Within r²SCAN, Ag<sub>2</sub>CuSn (100) [Pmmn, No. 59] (t<sub>film</sub> = 4.6 Å) (remark: doubtful) is found to have a density of states within about 0.2 eV of the Fermi level of 0.483 states/eV per atom.

Within HISS, LaPd<sub>2</sub>Ga (11-20) [R-3m, No. 166] (t<sub>film</sub> = 13.1 Å) is found to have a density of states within about 0.2 eV of the Fermi level of 0.485 states/eV per atom.